Simulation summary

V2NSb [P63/mmc] by HSE06 -> calculated VBM–CBM gap 0.00 eV
Zr2CSi [P63/mmc] by PBEsol -> calculated VBM–CBM gap 0.00 eV
iridium dioxide [P42/mnm], -3% strain applied along the [001] axis by HSE06 -> calculated VBM–CBM gap 0.00 eV [experiment: unstrained IrO2 (rutile, P42/mnm): band gap = 0 eV (metallic, no gap)]
K2RuO2F [P-3m1] by HSE06 (remark: doubtful) -> calculated VBM–CBM gap 1.33 eV
Zr4AuCu [I422] by r2SCAN -> calculated VBM–CBM gap 0.00 eV
molybdenum trisulphide [Pbcn] by HISS (remark: doubtful: it relaxed to a cell whose proportions differ from the given one's by over 8%) -> calculated VBM–CBM gap 2.62 eV
Cs5K3S2Se2 [Cm], +1.2% uniaxial strain along [100] by HSE06 -> calculated VBM–CBM gap 2.77 eV
BaSrCdMoO6 [F-43m] by DD-PBE0 -> calculated VBM–CBM gap 4.06 eV